Computed values

Crystal, Space group, System, Theory, Result, measured
Sc3Cu2, "P4/mmm, no. 123", -, BEEF-vdW, N(E) within ~0.2 eV of E_F 1.040 states/eV per atom, -
CuS2C2O6F6, "P-1, no. 2", "two-dimensional crystal, 2L", HISS, total magnetic moment per atom 0.1 Bohr magnetons per atom, -
MnGaGe, "P4/nmm, no. 129", -, r2SCAN, a-axis length 4.032 angstrom; c 5.883 angstrom, "a = 3.963, c = 5.895 Å (Cu2Sb type)"
LaCoBN, "P4/nmm, no. 129", "C_B, on 1 of 8 sublattice sites", HSE06, N(E) within ~0.4 eV of E_F 0.073 states/eV per atom, -